With DD-PBE0 on r2SCAN geometries, we obtain for an interstitial Zn in organosilicate glass (SiCOH) where methyl groups number one-third of the Si atoms (charge 0, mean over cells) (remark: not checked against measurements; the glass is a bond-switching model) an Em (10 Å, from lowest-energy site) of 0.74 eV.

With PBEsol (partly with r2SCAN force constants) + T-matrix and Boltzmann transport, we obtain for Li_Si in 4H-CSi (P6₃mc, #186) (4H polytype, quasi-cubic (k) Si site, neutral, 3 unpaired electrons, 1e20 defects/cm³, averaged over directions) (remark: the same calculation in r2SCAN missed its lab check; leaves out scattering by the defect's spin or reorientation; the change in the bonds probably reaches beyond the atoms calculated; from a small supercell, whose images affect the defect strongly) a phonon thermal conductivity at 300 K with mean free paths limited to 20 nm by boundary scattering of 22.6 W/m-K, a phonon thermal conductivity at 300 K with mean free paths limited to 100 nm by boundary scattering of 46.0 W/m-K and a phonon thermal conductivity at 300 K with mean free paths limited to 1000 nm by boundary scattering of 85.6 W/m-K.

With LAK on r2SCAN geometries, we obtain for Bi-doped Si₃Ge (P-4m2, 1.5×10²¹ cm⁻³, 4.17% of Si sites substituted) (ordered alloy, periodic array of neutral dopants, site beside 2 Si and 2 Ge, at the undoped r2SCAN lattice, site symmetry mm2, no spin-orbit coupling) (remark: not checked against measurements; another form is close in energy, and other methods may prefer it; the sampled k-points may miss some valleys) a Fermi level referenced to the CBM in the charged, jellium-compensated undoped cell with as many conduction electrons of 0.492 eV.

Calculations on gaseous Zn(SiMe3)⁺ (singlet, cation of: (trimethylsilyl)zinc) with ωB97X-D3(BJ) yield a zero point energy (ZPE) of 3.049 eV.

Calculations on the gas-phase reaction Si(CH3)3(NHSi(CH3)3) + SiF(OSiH3)3 → SiF(CH3)3 + Si(CH3)3(NHSi(OSiH3)3) (second reactant: a molecular model of a fluoride; surface modeled: silica) with transition-state theory with Eckart tunneling on ωB97M-V//ωB97X-D3(BJ) (remark: not checked against measurements; part of the path wasn't followed, so the barrier may be higher) yield a high-pressure-limit log₁₀(reaction efficiency per collision) at 100 °C of -21.8, a high-pressure-limit log₁₀(reaction efficiency per collision) at 200 °C of -19.2, a high-pressure-limit log₁₀(reaction efficiency per collision) at 300 °C of -17.4 and a high-pressure-limit log₁₀(reaction efficiency per collision) at 400 °C of -16.1.

Calculations on the reaction Ir(CH2CHCHCH2)Cp(g) + 47/2 O3(g) → Ir(s) + 9 CO2(g) + 47/2 O2(g) + 11/2 H2O(g) with optB88-vdW//rev-vdW-DF2 (remark: this method missed its lab check, putting depositions too far uphill) yield a ΔEel for the reaction of -82.65 eV, a ΔrG at 200 °C, pi = 1 bar for every gas of -91.50 eV, a ΔrG at 300 °C, pi = 1 bar for every gas of -93.45 eV and a ΔrG at 400 °C, pi = 1 bar for every gas of -95.34 eV.

Calculations on rock-salt MgO with 1 Be for Mg in 16 formula units ((111) film clamped to the lattice of TiN, space group Cm, pseudocubic axes a ≤ b ≤ c) with PBEsol on r2SCAN+rVV10 geometries (remark: this method missed its lab check) yield an ion-clamped dielectric constant in the a direction of 3.20, a high-frequency relative permittivity ε∞ in the b direction of 3.20 and an optical-frequency dielectric constant for E ∥ c of 3.20.

With PBE0-D3(BJ) on r2SCAN+rVV10 geometries, we obtain for the reaction P=O + H2O → P(OH)-OH of one molecule with one P=O bond in phosphosilicate glass with one P to eight Si (modelled as Si32P4O74) (lowest found in a search over such bonds) (remark: barely checked against measurements; the glass is a bond-switching model; probably about 0.2 eV too low, to judge by coupled cluster on molecules) a barrier height ΔE‡ relative to the infinitely separated molecule and glass of 0.84 eV.

Calculations on the reaction Cl* + SiMe3* → SiMe3Cl (ligand's removal by a reducing agent's fragment; following SiMe3Cl → SiMe3* + Cl*; the grafted Si is bonded to one Pt of the surface) on adsorbate-free Pt(111) (1.07 nm² cell) with RPBE//r2SCAN+rVV10 (remark: not checked against measurements; its electronic state is in doubt) yield a reaction energy with products at infinite separation of -0.49 eV, a surface reaction energy excluding product desorption of -0.07 eV and a desorption energy of the gas-phase product of -0.42 eV.

With CCSD(T)//ωB97X-D3(BJ), we obtain for the gas-phase dissociative ionization e⁻ + SnH2(NMe3) → SnH2 + NMe3⁺ + 2 e⁻ (remark: not checked against measurements) a 0 K thermochemical threshold energy of 8.91 eV.

With r2SCAN+rVV10//rev-vdW-DF2, we obtain for the reaction MoO(acac)2(OH)* → MoO(acac)2* + OH* on Mo(321) (acac: acetylacetonate) (remark: the same calculation in rev-vdW-DF2 missed its lab check) a reaction barrier measured from the adsorbed reactant of 0.37 eV.

Calculations on the gas-phase dissociative ionization e⁻ + BMeBr2 → BBr2⁺ + CH3 + 2 e⁻ with r2SCAN-D4//ωB97X-D3(BJ) (remark: not checked against measurements) yield a 0 K thermochemical threshold energy of 11.36 eV.